First-principles data

[LAK on r2SCAN geometries] amorphous InGaZnO4 (cooled at 270 K/ps), Ga atom (neighbours O at 1.85, 1.89, 1.95 and 2.03 Å; H at 1.74 Å; nearest metal Ga at 2.88 Å; 1.74 Å from the defect) at an O vacancy holding two H (charge 0; as two H on metals; the missing O was bonded to 2 In and 2 Ga; nearest metals Ga at 1.8 Å, In at 2.1 Å, Ga at 2.4 Å, In at 2.5 Å and In at 3.6 Å) (remark: such values missed their lab check; a learned potential made the glass): C_Q (e²qQ/h) of ⁷¹Ga = -5.5 MHz, quadrupole asymmetry parameter η = 0.84